With DFT (LDA), we obtain for oxygen-deficient Ga-doped rutile TiO2 (2 Ti-site Ga and 1 O vacancy in 8 f.u.) (lowest-energy config. found, fully strained (101) epi film on RuO2, SG P1, ideal rutile a, b, c axes) (remark: the same calculation in r2SCAN+rVV10 missed its lab check; for one orientation of the dopants; r2SCAN+rVV10 missed a lab check of how strain shifts anatase's soft mode; undoped rutile TiO2 comes out much too soft) a wavenumber of the soft transverse optical phonon polarised along a of 69 1/cm, a soft TO mode frequency for E ∥ b of 69 1/cm, a soft-mode frequency along the c axis of 139 1/cm, a relative weight of the soft mode in the phonon part of the permittivity (E ∥ a) of 0.32, a ratio of the soft-mode dielectric strength to the ionic permittivity along b of 0.33 and a soft-mode share of the c-axis lattice permittivity of 0.12. With r2SCAN+rVV10, we obtain for the reaction Si2H6(g) + Cl* → SiH3* + SiH3Cl(g) (exchange with a surface group; the two bonds swap partners) at a surface Si atom on Cl-covered Si(001)-2×1 (periodic surface cell, 2.36 nm²) an interatomic distance of the newly created Si-Si bond in the reaction product of 2.35 angstrom. Calculations on an O atom (bonded to 1 In and 2 Ga; 2.62 Å from the defect) at an O vacancy holding two H (charge 0; as two H on metals; the missing O was bonded to 1 Ga and 3 Zn; nearest metals Ga at 1.8 Å, Zn at 2.0 Å, Zn at 2.2 Å, Zn at 2.2 Å and Ga at 3.0 Å) in amorphous In-Ga-Zn oxide (In:Ga:Zn = 1:3:2) with DFT-r2SCAN (remark: not checked against measurements; a learned potential made the glass; with the core hole its sign may differ) yield an initial-state O 1s core-level shift (CLS) from the mean O binding energy in the defect-free film of -0.48 eV and a change in the atom's initial-state O 1s binding energy on introducing the defect of 0.06 eV. Calculations on a Cd substitutional in C (carbon) (Fd-3m) with r2SCAN with HSE06 band edges (remark: such peaks were too low in GaN) yield a peak emission energy Eem for hole capture at charge -1 (if radiative) of 2.62 eV.